We ran DFT (r2SCAN) on a nanosheet of WHfSe4 (remark: doubtful) and found that its density of electronic states g(E) within roughly 0.2 eV on either side of the Fermi level is 0.479 states/eV per atom.